{"formula": "K2GaPuBr6", "sg": "P21/c", "xc": "r2SCAN+U", "field gradient Vzz (K) [×10²¹ V/m²]": -0.76, "field gradient's asymmetry (K)": 0.86, "quadrupole coupling size (K) [MHz]": 1.11, "highest NQR line (K) [MHz]": 0.623, "field gradient Vzz (Ga) [×10²¹ V/m²]": -0.41, "field gradient's asymmetry (Ga)": 0.81}